Q: What does DFT-r2SCAN give for Ba$_5$Ho$_8$Zn$_4$O$_{21}$ [I4/m]?
A: The mean net atomic charge of Ba from Bader analysis is 1.53 e, the mean net atomic charge of Ho from Bader analysis is 2.14 e, the mean net atomic charge of Zn from Bader analysis is 1.23 e and the mean net atomic charge of O from Bader analysis is -1.42 e.

Q: What does DFT-r2SCAN give for RhPd$_4$Pt$_4$ [I4/mmm]?
A: The average interband ε₂ between 800 and 2500 nm is 56.

Task: estimate the DFT-r2SCAN result for Rb$_2$PaIr$_3$O$_{12}$ [R$\bar{3}$m].
Answer: formation energy per atom -1.57 eV per atom

Q: What does DFT-r2SCAN give for La$_9$ScMg$_2$ [P4/mmm]?
A: The distance between nearest lanthanum atoms is 3.62 Å, the shortest La–Sc bond length is 3.62 Å and the shortest La–Mg bond length is 3.63 Å.

Q: What does DFT-r2SCAN give for La4RhSi [C2/c]?
A: The unscreened Drude plasma energy is 2.24 eV, the minimum principal-axis bare plasma energy ħω_p,min is 1.92 eV, the lowest bulk plasmon energy is 11.24 eV, the plasmonic FOM (−Re ε/Im ε) at 633 nm is 0.03, the absorptance averaged over the solar spectrum in the opaque limit is 42 % and the T$_{vis}$ of a 10 nm film is 23 %.

Task: estimate the DFT-r2SCAN result for brownmillerite-type Sr$_2$In$_2$O$_5$.
Answer: mean atoms-in-molecules (AIM) basin volume for Sr 16.9 Å³, mean atoms-in-molecules (AIM) basin volume for In 13.6 Å³ and mean atoms-in-molecules (AIM) basin volume for O 15.8 Å³

Q: What does DFT-r2SCAN give for Sc6PtZn3 [P21/m]?
A: The DOS(E$_F$) (with SOC) is 0.66 per eV per atom and the atomization energy per atom with SOC is 3.85 eV per atom.

Q: What does DFT-r2SCAN give for Cs$_2$ReO$_2$F$_4$ [C2/m]?
A: The effective mass of holes in the b direction is 9.7 m₀.